- tetragonal TaAu4 (I4/mmm): r²SCAN interband ε_2 at 3 eV 13, interband ε_2 at 5 eV 5.6
- monoclinic Li3Y2USe6 (C2/m): r²SCAN local magnetic moment on U 2.67 μ_B
- monoclinic MgMn3CrO8 (C2/m): HSE maximum absolute local magnetic moment on Mn (atomic-sphere integration) 3.33 μ_B, maximum absolute local magnetic moment on Cr (atomic-sphere integration) 2.46 μ_B
- orthorhombic Ta4Ge2C (Pbam): r²SCAN d_NN(Ta–C) 2.17 Å, d_NN(Ta–Ge) 2.65 Å
- orthorhombic BaAgZn3 (Fmm2): r²SCAN lightness (L*) 87, CIELAB red-green coordinate a* -1, yellowness (b*) 1, C* (CIELAB color) 2
- La2Ir4AsP3 (P-4m2): r²SCAN La 5d contribution to N(E_F) in states per eV per La atom 0.42, La 4f contribution to N(E_F) in states per eV per La atom 0.11, Ir 5d contribution to N(E_F) in states per eV per Ir atom 0.39, As 4s contribution to N(E_F) in states per eV per As atom 0.044, As 4p contribution to N(E_F) in states per eV per As atom 0.20, P 3p contribution to N(E_F) in states per eV per P atom 0.27
- orthorhombic CsYbI3 (Pnma): r²SCAN+rVV10 d_NN(Yb–I) 3.08 Å, d_NN(Cs–I) 3.82 Å
- monoclinic Rb3MnS3 (P21/c): r²SCAN+rVV10 heat of formation -1.25 eV atom⁻¹
- tetragonal Rb2CuAuBr2Cl4 (I4/mmm): r²SCAN+rVV10 energy above the ground-state hull 30 meV/atom, cohesive energy (E_coh) 3.01 eV atom⁻¹, density 4.51 g/cm³, ΔE_f with SOC -1.227 eV atom⁻¹
- orthorhombic Y3PdZn (Fmmm): r²SCAN net magnetization 0.014 T, spin polarization P at the Fermi energy -1 %
- cubic Cs2KIrCl6 (Fm-3m): r²SCAN+rVV10 electron density-of-states effective mass 2.0 m_e, CB effective density of states at room temperature 7.4e+19 per cm³, E_CB2 − E_CB1 0.32 eV, hole eff. mass 4.5 m_e, hole DOS mass m_dh 15 m_e, effective DOS N_v (T = 300 K) 1.5e+21 per cm³
- tetragonal Mg2RhAl (P4mm): r²SCAN Bader partial charge averaged over Mg sites 1.20 e, Bader partial charge averaged over Rh sites -2.84 e, Bader partial charge averaged over Al sites 0.44 e
- monoclinic nickel(III) phosphate (P21/c): r²SCAN+U Ni 3d PDOS per atom integrated over occupied states 7.8, VBM-referenced center of mass of the occupied Ni 3d partial DOS -4.41 eV, P 3p PDOS per atom integrated over occupied states 1.0, VBM-referenced center of mass of the occupied P 3p partial DOS -4.94 eV, O 2p PDOS per atom integrated over occupied states 5.0, VBM-referenced center of mass of the occupied O 2p partial DOS -2.78 eV
- trigonal TlMgNpCl6 (P-31c): r²SCAN+U V_zz at the Cl nucleus -4.36 ×10²¹ V/m², η_Q(Cl) 0.38, absolute value of the nuclear quadrupole coupling constant of chlorine 8.61 MHz, highest nuclear quadrupole resonance frequency of chlorine 4.41 MHz
- trigonal BiCdIrO6 (P-31c): r²SCAN Bi 6s PDOS per atom integrated over occupied states 1.3, VBM-referenced center of mass of the occupied Bi 6s partial DOS -8.92 eV, Bi 6p PDOS per atom integrated over occupied states 1.1, VBM-referenced center of mass of the occupied Bi 6p partial DOS -4.69 eV, Cd 4d PDOS per atom integrated over occupied states 9.9, VBM-referenced center of mass of the occupied Cd 4d partial DOS -6.94 eV
- monoclinic MnMo2S4 (C2/m): r²SCAN electron density-of-states effective mass 6.0 m_e, CB effective density of states at room temperature 3.7e+20 per cm³, separation between the lowest conduction band and the next one of the same spin 0.00 eV, hole eff. mass 0.92 m_e, hole DOS mass m_dh 2.5 m_e, effective DOS N_v (T = 300 K) 9.9e+19 per cm³
- hexagonal K3GdTe2O9 (P63/mmc): r²SCAN magnetization M 0.47 Bohr magnetons per atom
- Cs5SbO (Immm): HSE calculated E_gap 0.95 eV
- tetragonal ordered Zr2Ga0.5Al0.5 (P4/mcc): r²SCAN Zr 4d PDOS per atom integrated over occupied states 3.0, band center ε_4d − E_F of occupied Zr states -1.03 eV, Ga 4s PDOS per atom integrated over occupied states 1.1, band center ε_4s − E_F of occupied Ga states -6.29 eV, Ga 4p PDOS per atom integrated over occupied states 2.5, band center ε_4p − E_F of occupied Ga states -1.95 eV
- hexagonal AlBC (P-6m2): r²SCAN interband ε_2 at 3 eV 25, interband ε_2 at 5 eV 7.8
- monoclinic Sr5Al2Sn5 (C2/m): r²SCAN average Bader volume per Sr atom 21.7 Å^3, average Bader volume per Al atom 21.4 Å^3, average Bader volume per Sn atom 47.3 Å^3
- hexagonal Ti3Ir2Ge3 (P-62m): r²SCAN DOS at E_F with SOC 0.44 per eV per atom
- monoclinic CsY5S8 (C2/m): r²SCAN+rVV10 elastic tensor component C46 6.5 GPa
- Y12Ge5S28 (P1): r²SCAN shifted to the HSE06 gap n(589 nm) at 41° from c 2.79, principal refractive index at 589 nm (33° from a) 2.80, RI at 589 nm (vibration direction 40° from b) 2.84
- tetragonal Ta2Pd (P4/nmm): r²SCAN (remark: metallic, and in good metals electrons carry most of the heat) electronic thermal conductivity LσT at room temperature (Wiedemann–Franz) 32 W/(m K), bulk modulus divided by modulus of rigidity 2.93, longitudinal wave velocity 4.47 km/s, transverse acoustic velocity 2.16 km/s, Debye-averaged speed of sound 2.43 km/s, Θ_D 282 K, minimum lattice thermal conductivity 0.74 W/(m K)
- LaMgPH2 (P4mm): r²SCAN electron effective mass 0.61 m_e
- tetragonal BaAgIn2Ge (I4mm): r²SCAN bulk elastic modulus 50 GPa
- orthorhombic Ba2Sr (Immm): r²SCAN heat of formation 0.00 eV atom⁻¹
- cubic SrPd3B (Pm-3m): r²SCAN Bader partial charge averaged over Sr sites 1.37 e, Bader partial charge averaged over Pd sites -0.43 e, Bader partial charge averaged over B sites -0.08 e
- Rb3PCl6 (P21/c): r²SCAN+rVV10 Rb 4p PDOS per atom integrated over occupied states 6.0, VBM-referenced center of mass of the occupied Rb 4p partial DOS -9.67 eV, P 3p PDOS per atom integrated over occupied states 2.3, Cl 3p PDOS per atom integrated over occupied states 5.5, VBM-referenced center of mass of the occupied Cl 3p partial DOS -2.20 eV
- C11H13N3O3 (P21): r²SCAN+rVV10 C 2p PDOS per atom integrated over occupied states 2.8, VBM-referenced center of mass of the occupied C 2p partial DOS -4.86 eV, H 1s PDOS per atom integrated over occupied states 0.6, VBM-referenced center of mass of the occupied H 1s partial DOS -6.02 eV, O 2p PDOS per atom integrated over occupied states 4.9, VBM-referenced center of mass of the occupied O 2p partial DOS -3.96 eV
- tetragonal Nb5VRh2 (P-4m2): r²SCAN magnetization M 0.06 Bohr magnetons per atom